DFT results

When Ta on Pt's site in free-standing monolayer 1T-PtSe2 is calculated with r²SCAN+rVV10 (remark: a lower bound, as the guest's own compounds aren't counted; not checked against measurements), the formation energy when neutral (Pt-rich, with Ta from bcc Ta) is -0.57 eV and the formation energy when neutral (Se-rich, with Ta from bcc Ta) is -1.63 eV.
When W on Mo's site beside an adatom of H in free-standing monolayer 2H-MoSe2 is calculated with DFT-HSE06 (remark: the same atoms are lower as another defect; a lower bound, as the guest's own compounds aren't counted; not checked against measurements), the formation energy when neutral (Mo-rich, with W from bcc W and H from H2 gas) is 2.10 eV and the formation energy when neutral (Se-rich, with W from bcc W and H from H2 gas) is -0.21 eV.
When O2_Se in free-standing monolayer 1T-HfSe2 is calculated with r²SCAN+rVV10 (remark: depends on the cell's size; the same atoms are lower as another defect; a lower bound, as the guest's own compounds aren't counted; not checked against measurements), the formation energy when neutral (Hf-rich, with O from O2 gas) is -6.74 eV and the formation energy when neutral (Se-rich, with O from O2 gas) is -4.53 eV.
We ran r²SCAN+rVV10 on H on S's site in free-standing monolayer 2H-WS2 (remark: a lower bound, as the guest's own compounds aren't counted; not checked against measurements) and found that its formation energy when neutral (W-rich, with H from H2 gas) is 1.65 eV and its formation energy when neutral (S-rich, with H from H2 gas) is 2.92 eV.